{"formula": "MnVN", "sg": "P4/nmm", "xc": "r2SCAN", "E_f [eV per atom]": -0.84}
{"formula": "tetragonal MnFeSn₄", "sg": "P4/nbm", "xc": "r2SCAN", "mass density [g/cm3]": 8.08, "formation energy with respect to competing phases [meV/atom]": 83, "energy of cohesion [eV per atom]": 3.42, "total density of states (TDOS) at EF [per eV per atom]": 0.46}
{"formula": "monoclinic Sr₂InAlO₅", "sg": "P2₁/m", "xc": "r2SCAN", "mass density [g/cm3]": 5.22, "formation energy with respect to competing phases [meV/atom]": 39, "energy of cohesion [eV per atom]": 5.44}
{"formula": "L10 CrPt", "sg": "P4/mmm", "case": "(101) facet", "xc": "r2SCAN", "electron work function [eV]": 4.73}